Calculated properties

Calculations on a freestanding sheet of HgZnCl₄ with PBE+D3(BJ) yield an electron affinity χ of 5.03 eV.
Calculations on trigonal LiSi₂ [P3̄m1, no. 164] with revPBE yield a computed energy gap of 0.00 eV.
With DFT-PBEsol, we obtain for InGa2AlO6 [Cm] (+1% uniaxial strain along [010]) a longest center-to-vertex distance in the O coordination polyhedron of 2.195 Å and a ⟨ε⊥⟩ of -0.277 %.
Calculations on orthorhombic Al₄P₂AsSb [Amm2, no. 38] with PBEsol+D3(BJ) yield an E_form of -0.31 eV per atom.
Calculations on hexagonal silicon dioxide [P6₃22, no. 182] with DFT-PBEsol yield a lattice parameter along the a axis of 5.077 Å, a lattice parameter c of 8.602 Å, a ρ_calc of 2.078 g/cc, an average nearest-neighbor distance of 1.614 Å and a shortest interatomic distance involving Si of 1.610 Å. In experiments on it, a = 5.01 Å (β-tridymite (intermediate)). In experiments on SiO2 (amorphous, fused quartz glass), the density is 2.2 g/cm³ (293 K).
Calculations on monoclinic Sn₃SiO₈ [P2, no. 3] (+2% uniaxial strain along [100]) with DFT-PBE yield a me* of 0.20 m_e.
With GW (G0W0@PBE), we obtain for trigonal Al₃P₂As [P3m1, no. 156] (+1% uniaxial strain along [0001]) a computed energy gap of 2.31 eV.
With DFT (LDA), we obtain for PbSnSeTe [P4/mmm] (+2% uniaxial strain along [110], other dimensions held) a strain energy Es of 4.650 meV per atom and a uniaxial stress (+ tensile, − compressive) of 2.569 GPa.